{"formula": "amorphous InGaZnO4 of low density (4.75 g/cm³)", "case": "In atom (with a share of the trapped electrons; neighbours O at 2.13, 2.16, 2.16 and 2.20 Å; nearest metal In at 2.84 Å; 1.89 Å from the defect) at an O vacancy holding one H (charge -1; as H on metal; the missing O was bonded to 3 In; nearest metals In at 1.6 Å, In at 1.9 Å, In at 2.1 Å, Zn at 3.0 Å and Zn at 3.3 Å)", "xc": "LAK ΔSCF on r2SCAN geometries", "remark": "not checked against measurements; a learned potential made the glass; it may ionize in a larger cell; metals trap two of the electrons, and in HSE06 such forms are almost never as stable as charge +1; without the cell's charged background, about 0.2 eV higher per unit of positive charge", "core-level In 3d binding-energy shift (relative to its element's mean in the defect-free film) [eV]": -0.89}